Computed values

compound, space group, case, functional, result, lab value
NbInO₄, "Cmmm, no. 65", at p = 15 GPa, PBEsol, lattice constant a 6.618 Å; lattice constant b 6.733 Å; lattice constant c 3.096 Å; density 6.541 g/cm³; mean distance to the nearest neighbour 1.967 Å; mean distance from the In site to its 6 nearest neighbours 2.096 Å, -
VTl₃Cs₂O₄, "Ibam, no. 72", -, PBE+U, lattice constant a 6.521 Å; lattice constant b 14.82 Å; lattice constant c 13.48 Å, -
tetragonal BeSO₄, -, at p = 2 GPa, PBE, lattice constant a 4.476 Å; lattice constant c 6.947 Å; density 2.507 g/cm³; mean distance to the nearest neighbour 1.505 Å; shortest distance from S to its first shell of neighbours 1.481 Å; longest distance from S to its first shell of neighbours 1.481 Å, "BeSO4 (I-4) at ambient pressure: density 2.4 g/cm³ (298 K); BeSO4 (tetragonal, I-4) at ambient pressure: a = 4.493, c = 6.894 Å"
Ni₂Pt₂GeSi₃, "Pm, no. 6", +1.5% strain applied along the [100] axis, PBE, lattice constant a 5.534 Å; lattice constant b 3.480 Å; lattice constant c 5.921 Å; density 9.676 g/cm³; mean distance to the nearest neighbour 2.351 Å; shortest distance from Ni to its first shell of neighbours 2.322 Å, -
Ge₄SSe₂Te, "Pm, no. 6", -3% strain applied along the [010] axis, rev-vdW-DF2, lattice constant a 4.584 Å; lattice constant b 3.805 Å; lattice constant c 11.09 Å; density 5.222 g/cm³; mean distance to the nearest neighbour 2.551 Å; shortest distance from Se to its first shell of neighbours 2.584 Å, -
SnPbPSb, "R3m, no. 160", -, PBE, lattice constant a 4.839 Å; lattice constant c 19.83 Å; density 5.931 g/cm³; mean distance to the nearest neighbour 2.776 Å, -
Ga₂SeS, "P6̄m2, no. 187", -1.5% equibiaxial strain in (0001), PBE+D3(BJ), lattice constant a 3.627 Å; lattice constant c 15.75 Å; density 4.637 g/cm³; mean distance to the nearest neighbour 2.394 Å; shortest distance from S to its first shell of neighbours 2.352 Å; longest distance from S to its first shell of neighbours 2.352 Å, -
Ag₂CO₃, "C2/m, no. 12", -, r²SCAN, lattice constant a 9.177 Å; lattice constant b 5.174 Å; lattice constant c 6.850 Å; density 5.978 g/cm³; mean distance to the nearest neighbour 1.698 Å; β of the conventional cell 109.6 °, Ag2CO3 (P21/m): density 6.077 g/cm³ (given as specific gravity)
PtSSe, "P3m1, no. 156", +1% strain applied along the [11̄00] axis, PBE+D3(BJ), lattice constant a 3.701 Å; lattice constant c 18.77 Å; density 9.194 g/cm³; mean distance to the nearest neighbour 2.456 Å; shortest distance from S to its first shell of neighbours 2.419 Å; longest distance from S to its first shell of neighbours 2.438 Å, -
VNbWSi₆, "P2, no. 3", -2.4% strain applied along the [001] axis, PBE, lattice constant a 4.660 Å; lattice constant b 6.520 Å; lattice constant c 4.577 Å; density 6.769 g/cm³; mean distance to the nearest neighbour 2.519 Å; shortest distance from Nb to its first shell of neighbours 2.585 Å, -
In₂GeSiO₇, "Cm, no. 8", -0.75% strain applied along the [100] axis, PBEsol, lattice constant a 6.551 Å; lattice constant b 8.794 Å; lattice constant c 4.856 Å; density 5.365 g/cm³; mean distance to the nearest neighbour 1.764 Å; shortest distance from O to its first shell of neighbours 1.610 Å, -
MnCrV₂O₆, "P2₁/m, no. 11", -, PBE+U, lattice constant a 5.125 Å; lattice constant b 7.603 Å; lattice constant c 5.331 Å; β of the conventional cell 91.20 °, -